Formula	Space group	Theory	Remark	Ga4P3As–Ga4N3As mixing energy (Pmm2 endmembers as reference) [meV per atom]
As1 Ga4 N2 P1	Pmm2, #25	r²SCAN	doubtful: it includes the strain energy of another functional's geometry	139.7
Ga4P2NAs	Pm	revPBE+D3	doubtful: it includes the strain energy of another functional's geometry	63.92